{"compound": "wurtzite aluminum nitride", "system": "Zr_Al-Ti_Al, net charge -2 e", "method": "DFT-r2SCAN", "N Bader charge (one atom, 3.0 Å from the defect center) [e]": -2.30, "Al Bader charge (one atom, 3.3 Å from the defect center) [e]": 2.39, "Al Bader charge (one atom, 3.6 Å from the defect center) [e]": 2.39, "N Bader charge (one atom, 3.6 Å from the defect center) [e]": -2.33, "N Bader charge (one atom, 4.1 Å from the defect center) [e]": -2.40, "Al Bader charge averaged over 2 atoms located 4.2 Å from the center of the defect [e]": 2.39}